r²SCAN+rVV10 on rescaled rev-vdW-DF2 geometries predicts that the fluorine atom adsorbed on the Al termination of NiAl(100) (F at 1.5 at./nm², strongest binding site) (remark: the same calculation in rev-vdW-DF2 missed its lab check on pure metals; the clean slab may be magnetic) has a ΔE_ads(F) referenced to HF(g) − ½ H2(g), exothermic negative of -2.39 eV. r²SCAN-D4//ωB97X-D3(BJ) gives gas-phase Sb(N(CH3)2)3 + N2H4 → Sb(N(CH3)2)2(NH2NH) + HN(CH3)2 a H(products) − H(reactants) at 298 K of -0.8 kJ mol⁻¹. r²SCAN+rVV10 + harmonic transition-state theory on rescaled rev-vdW-DF2 geometries and vibrations gives N diffusion into the Al/Ru-terminated RuAl(110) surface (N areal density 1.3 nm⁻², initial state: most stable surface site, final state: most stable subsurface site no deeper than 2.15 Å) (remark: not checked against measurements; the slab may have a lower magnetic state) a log₁₀ rate constant (s⁻¹) at 200 °C of -4.8, a log₁₀ rate constant (s⁻¹) at 300 °C of -1.8 and a log₁₀ rate constant (s⁻¹) at 400 °C of 0.4. r²SCAN+rVV10 predicts that the band of the O-H stretch of weakly hydrogen-bonded OH bonded to Si (the higher in wavenumber of 2 such; one mode per cell) at the reacting site after the step O-SiMe3* + BCl3 → O-BCl2* + SiMe3Cl (earlier: SiMe3(NMe2) binds at O-H and loses NMe2 as HNMe2) on α-cristobalite SiO2(101) with a single-silanol density of 4.9 nm⁻² (computational cell 1.6 nm² in area) (remark: such values missed their lab check in r2SCAN+rVV10; the product may have lower forms; rough for a hydrogen-bonded group) has a fundamental frequency in the Morse oscillator model of 3633 cm-1. PBEsol on rescaled r²SCAN geometries predicts that the Cl-O pair (both atoms off-center substitutionals on Ir sites) in cubic Ir (Fm3̄m) (supercell of 108 sites, Cl and O 4.36 Å apart on sites 4.72 Å apart, no host atom adjacent to both, 3 Ir around Cl, 3 Ir around O) (remark: the same calculation in r2SCAN missed its lab check on indium's pairs in Cu and Ag; may include binding to the vacancies beside the guests; the interaction reaches far, so further shells and periodic images may matter) has an Eb (positive if bound) of 0.119 eV. HSE06 on r²SCAN geometries predicts that amorphous CaMgSi2O6 with one added Rh atom (in charge state +1, EF = (E_VBM + E_CBM)/2, averaged over the most favourable site per cell) (remark: not checked against measurements; a learned potential made the glass) has a solution energy with a gas-phase Rh atom as reference of -2.39 eV. LAK on r²SCAN geometries gives a Ga atom (bonded to 5 O at 1.86 to 2.07 Å) in amorphous oxide of In and Ga in the atomic ratio 1:2 (defect-free quenched configuration #4) (remark: such values missed their lab check; a learned potential made the glass; the sign means little, as η is near 1) a C_Q(⁷¹Ga) of -26.7 MHz. HISS predicts that the Co_Si defect in sinoite (Si2N2O) (spin state with total moment 4 μB for defect charge -1 and 3 μB for defect charge -2) (remark: such barriers missed their lab check, and real ones can be far lower) has a Marcus barrier for electron capture in charge state -1 of 2.45 eV. detailed balance with unit sticking on r²SCAN+rVV10//rev-vdW-DF2 predicts that Mo(C6H6)2 adspecies on the Si termination of Mo5Si3(110) (remark: the same calculation in rev-vdW-DF2 missed its lab check on binding energies) has a log10 of the desorption rate constant in s⁻¹ at 200 °C of 4.3, a log10 of the desorption rate constant in s⁻¹ at 300 °C of 6.3 and a log10 of the desorption rate constant in s⁻¹ at 400 °C of 7.7. HSE06 ΔSCF on r²SCAN+rVV10 geometries gives a surface Hf atom (bonded to 4 O and 2 F, and to N of the adsorbate; 1.0 Å below the adsorbate-free surface's top heavy atom) beside intact adsorbed aniline on HfO2(001) (monoclinic, fluorinated, bridging F: 7.6 nm⁻²) (surface coverage 0.95 nm⁻²) (remark: its lab check passed, but had no case like this; one of several forms of this termination; the surface is metastable, as it has a lower form; its calibration, in a metal, may not carry over; less sure for a transition metal in a compound) a BE(Hf 4f7/2) relative to E_vac of the surface prior to adsorption (single-line experimental calibration) of 22.55 eV. LAK on r²SCAN geometries predicts that a Zn atom (bonded to 4 O; 3.60 Å from the defect) at interstitial H (charge +1; as a hydroxyl; nearest metals Zn at 2.4 Å, Zn at 2.6 Å, Ga at 2.6 Å, In at 2.8 Å and Ga at 2.8 Å) in amorphous mixed oxide of indium, gallium and zinc in the atomic proportions 1:1:2 (remark: such values missed their lab check; a learned potential made the glass) has a C_Q(⁶⁷Zn) of 23.1 MHz. r2SCAN gives a substrate-free layer, 0.7 nm thick, parallel to the (110) plane of cubic Nb (Im-3m, cubic) (3-atomic-layer slab, ordered N adsorption on the top side at a coverage of 6.4 × 10¹⁴ atoms/cm²) a N(EF) per atom of the conductor of 1.05 states/(eV atom). PBE0-D3(BJ) on r²SCAN+rVV10 geometries gives the reaction B-O + H2 → B-H + H-O of one molecule with one B-O bond in amorphous Si30B8O72 (borosilicate glass, 4 B : 15 Si) (one typical site, d(B–O) = 1.36 Å, ∠B–O–Si = 149°, attacked B coordination 3 O, leaving O coordination 1 B + 1 Si) (remark: the glass is a bond-switching model) a calculated Γ-point band gap of the cell before the molecule is introduced of 8.25 eV, a calculated Γ-point electronic gap of the cell in the initial state (molecule in place, not yet reacted) of 8.32 eV, a calculated zone-center band gap of the transition-state supercell of 8.04 eV and a calculated zone-center band gap of the reacted supercell of 8.00 eV. ωB97X-D3(BJ) gives gaseous Ti(CH2Ph)Cl3 (name: (benzyl)trichlorotitanium) a Ti–C distance (center to ligand) of 2.028 Å, a Ti–Cl distance (center to ligand) of 2.182 Å, a C-Ti-Cl bond angle (min.) of 102 deg, a ∠(C–Ti–Cl)_max of 108 deg, a smallest Cl–Ti–Cl bond angle of 110 deg and a maximum bond angle θ(Cl-Ti-Cl) of 117 deg. r2SCAN predicts that Ge on Zr's site next to Sr on Zr's site in monoclinic ZrO2 (P21/c) (charge -2, atom: Sr with 7 O at 2.30 to 2.54 Å, part of the defect) has a QTAIM atomic charge of Sr in the ground state of 1.59 e. optB88-vdW//rev-vdW-DF2 predicts that MoO2Cl2* → MoOCl2* + O* on H-precovered, Si-terminated Mo3Si(110) (14.8 H/nm²) (slab area 1.35 × 10⁻¹⁴ cm² per cell) (remark: the same calculation in rev-vdW-DF2 missed its lab check on clean surfaces' barriers; the layer rearranges into a higher form than its reference, and a lower one may exist; an adsorbed state may be short-lived; a lower path, on which other bonds change too, may exist) has a forward barrier Ea,fwd, referenced to the adsorbed reactant of 0.93 eV. r²SCAN+rVV10 predicts that the reaction La-O + CH3OH → La-OCH3 + H-O of one molecule with one La-O bond in LaAlO3 in non-crystalline form (one reaction site selected for a low transition state, bond length 2.79 Å, 6 O on the attacked La, 4 La on the leaving O, angles to that bond at O of 87°, 127° and 130°) (remark: a learned potential made the glass; other bonds change too; the molecule falls apart with no barrier; the attacked bond doesn't fully break) has a ZPVE contribution to the reaction energy ΔEr (w.r.t. the gas-phase reactant and guest-free glass) of 0.11 eV. PBEsol on r²SCAN+rVV10 geometries predicts that a shorted thin-film capacitor of wurtzite-structured Al0.67Sc0.33N(0001) with Ti-terminated TiN(111) as top and bottom electrodes (8 cation planes thick, ordered alloy with zigzag chains of the rarer cation, rock-salt TiN strained to fit the film, single domain, with Mg in place of all the outermost cations at its top interface, polarized away from the top interface) (remark: not checked against measurements; the electrode is strained by up to 5.6%) has a change in conduction band offset at the top electrode relative to the stoichiometric interface of 0.79 eV. LC-ωPBE-D3(BJ)/SMD//B3LYP-D4 predicts that W–N bond scission by H3PO4(aq) in the WO2(OH)-NHWO2OH cluster model of an oxidized W nitride surface (3 added explicit waters, c(etchant) = 1 mol/L, via initial addition of the new group to the metal) (remark: this method missed its lab check; the vibrations don't confirm a saddle; the metal has fewer neighbors than in many solids, so may react far more easily than its film; the metal may hold too few waters; ωB97M-V's barriers on metals are below measured ones; forms with a further bridge, which can be much lower, were left out) has a maximum Gibbs energy rise from the reactants or any minimum to a later transition state at 25 °C of 34.7 kJ mol⁻¹ and a lg(k/s⁻¹) per bond from Eyring theory at 25 °C and c(etchant) = 1 mol/L of 6.7. r²SCAN+rVV10 with HSE06 band edges + a hydrogenic model with r²SCAN's band mass gives the Br_Se defect in paraguanajuatite (Bi2Se3) (Wyckoff position 6c, coordinated by 3 Bi at an average distance of 2.85 Å, most favourable growth conditions, Δμ_Br = -1.17 eV and Δμ_Se = -0.73 eV relative to the elemental phases) (remark: not checked against measurements) a formation energy in the 0 charge state with the Fermi level at the valence band maximum of 0.33 eV. HISS gives oxygen interstitial (O_i) in a-In-Ga-Zn-O with In:Ga:Zn = 1:3:2 (at a site where it rests at charge 0 as a peroxide ion, with O bonded to Ga at 1.94 Å, Ga at 2.12 Å, and O bonded to Zn at 2.02 Å, Ga at 2.16 Å, Zn at 2.19 Å, Fermi level at the conduction band minimum, against ½O2) (remark: a learned potential made the glass; not checked against measurements, and a related check on crystals missed; one site in one model) an E_form, charge state 0 of 1.01 eV and an E_form, charge state -2 of -3.22 eV. r²SCAN+rVV10 predicts that the reaction SnH2* → SnH* + H* (decomposition of an adsorbed fragment; the group's H moves to a surface Ge atom that is two bonds from its site) bridging the two atoms of one dimer (Ge and Ge) on otherwise clean Ge(001)-2×1 (2.56 nm² cell) (remark: this method missed its lab check on barriers) has an activation energy Ea of 0.47 eV and a reverse barrier of 1.45 eV. LDA predicts that SrHfO3 (perovskite, 8 f.u. cell, 1 In in place of Hf, 1 F in place of O) (lowest-energy configuration found, zero stress, space group P1, pseudocubic axes with a ≤ b ≤ c) (remark: not checked against measurements) has a cell parameter a of 4.042 Å, a b-axis lattice constant of 4.042 Å, a lattice parameter c of 4.049 Å, a cell volume divided by the number of formula units of 66.14 Å³, a mean angle subtended at a shared anion by adjacent octahedral cations of 154.7 deg and a max. cell-angle deviation from 90° of 0.5 deg. harmonic transition-state theory on optB88-vdW//rev-vdW-DF2 predicts that HCOOH* dissociation to COOH* and H* on the Ru(0001) surface at a Cp precoverage of 1.9 nm⁻² (slab area 1.59 × 10⁻¹⁴ cm² per cell) (remark: the same calculation in rev-vdW-DF2 missed its lab check on clean surfaces' barriers; any barrier to entering the layer is left out) has a common logarithm of the reaction probability per surface collision from the gas phase at 300 °C, layer blocking not included of -0.1.